Computed values

| Crystal | Symmetry | Case | Functional | Remark | Result |
|---|---|---|---|---|---|
| trigonal SrCa2Te3 | P-3m1 | P_Te center (next to 6 Ca), x_P = 8.33% | HSE06 | - | lattice parameter a 4.588 Å; cell length c 11.04 Å; average of the 6 shortest interatomic distances from the doping site 3.099 Å; relative change in mean atomic volume -1.636 % |
| monoclinic Pb7Se6Te | C2/m | (100) face, 13.6-Å-thick slab | PBEsol | - | surface energy per unit area 0.34 J m-2 |
| tetragonal Ta4Mn5Al | P4/mmm | - | PBEsol+DMFT | - | largest long-lived d-shell local moment in the paramagnetic state 0.904 μ_B; max. d-shell μ_inst 2.086 μ_B |
| monoclinic Ca5MnP4 | Cm | - | PBEsol | not the ground state | softest optical mode frequency at q = 0 (negative if unstable) 101.0 cm⁻¹ |
| tetragonal ZrVGe | I4/mmm | (001) face, 14.4-Å-thick slab | r²SCAN | - | surface energy per unit area 1.78 J m-2 |
| tetragonal Pd3ZnIn2 | P4/mmm | (110) face, 11.2-Å-thick slab | r²SCAN | - | workfunction 4.59 eV |
| Au8Ag3 | C2/m | (100) surface, 13.2 Å film | HSE06 | - | average DOS within approximately ±0.2 eV of the Fermi level 0.216 states/eV per atom |
| TiTa2Mo5 | I4/mmm | neutral Ta vacancy, 32-atom cell | r²SCAN | - | average outward displacement of the defect's nearest neighbors -0.081 Å; maximum atomic displacement in the host lattice 0.082 Å |